Simulation summary

crystal	space group	case	theory	remark	axial ⁹¹Zr hyperfine coupling b (A∥ = a + 2b) [MHz]
monoclinic zirconium dioxide	P21/c	Sr incorporated on the Zr sublattice (Sr_Zr), charge -1, spin 1/2, about C1 symmetry, nucleus: Zr with 7 O at 2.03 to 2.44 Å, 2.04 Å from the atom with the most spin	r2SCAN on HSE06 geometries	this charge is never the stable one; the isotropic part lacks core polarization; in a test radical the isotropic part was over 25% off the all-electron value	0.71
HZO	Pc	Y incorporated on the Zr sublattice (Y_Zr), polar orthorhombic phase, Hf and Zr in alternate (001) planes, charge 0, spin 1/2, about C1 symmetry, nucleus: Zr with 7 O at 1.98 to 2.27 Å, 3.12 Å from the atom with the most spin	PBEsol on HSE06 geometries	a lower, rearranged state exists; the isotropic part lacks core polarization	-0.44
wurtzite AlN	P63mc	Zr on Al's site next to interstitial N, charge -1, spin 1/2, about C1 symmetry, nucleus: Zr with 5 N at 2.04 to 2.13 Å, part of the defect, 2.04 Å from the atom with the most spin	DFT-HSE06	this charge is never the stable one; the isotropic part lacks core polarization	1.41
monoclinic HfO2	P21/c	Zr on Hf's site next to a vacancy of O, charge +1, spin 1/2, on the O site with 3 Hf at a mean 2.08 Å, about C1 symmetry, nucleus: Zr with 6 O at 2.03 to 2.24 Å, part of the defect and with the most spin	PBEsol on HSE06 geometries	the isotropic part lacks core polarization	-14.5
zircon-type ZrSiO4	-	N incorporated on the O sublattice neighboring N incorporated on the O sublattice (N_O–N_O), charge -1, spin 1/2, about C1 symmetry, nucleus: Zr with 7 O at 2.12 to 2.35 Å and 1 N at 2.19 Å, 4.77 Å from the atom with the most spin	DFT-HSE06	this charge is never the stable one; the isotropic part lacks core polarization	-2.03